Calculated properties

## nitrogen incorporated in place of oxygen in an amorphous Ga-Zn-O network (Ga-to-Zn ratio of 1 to 2), charge -1, as a nitride ion, with N bonded to Zn at 1.87 Å, Zn at 1.87 Å, Zn at 1.88 Å, Zn at 1.94 Å
DFT (r2SCAN) results
remark: a learned potential made the glass
largest harmonic vibrational wavenumber with only the defect atoms free to move: 752 1/cm
Bader partial charge on that nitrogen: -1.51 e

## chlorine substituting for oxygen in amorphous InGaZnO4, charge +1, as a chloride ion, with Cl bonded to Ga at 2.33 Å, Zn at 2.41 Å, In at 2.63 Å
DFT (r2SCAN) results
remark: a learned potential made the glass
largest harmonic vibrational wavenumber with only the defect atoms free to move: 277 1/cm
Bader partial charge on that chlorine: -0.66 e

## interstitial F in non-crystalline In-Ga oxide of metal ratio In:Ga = 1:2, fluorine incorporated as fluoride, bridging gallium (1.92 Å) and indium (2.14 Å), defect charge -1
DFT (r2SCAN) results
remark: a learned potential made the glass
largest harmonic vibrational wavenumber with only the defect atoms free to move: 448 1/cm
Bader partial charge on that fluorine: -0.79 e

## fluorine incorporated in place of oxygen in an amorphous In-Zn-O network (In-to-Zn ratio of 1 to 1), charge -1, as a fluoride ion, with two electrons trapped near it, with F bonded to Zn at 1.93 Å, Zn at 2.17 Å, Zn at 2.32 Å
DFT (r2SCAN) results
remark: a learned potential made the glass; in a larger cell the conduction band may take its electrons
largest harmonic vibrational wavenumber with only the defect atoms free to move: 365 1/cm
Bader partial charge on that fluorine: -0.80 e